Computed values

O grain boundary diffusion along the Σ9 (221)[1-10] symmetric tilt boundary in fcc Rh / DFT (PBEsol) (remark: the same calculation in r2SCAN missed its lab check) / segregation energy relative to the most stable site in bulk Rh (negative = favourable): -1.23 eV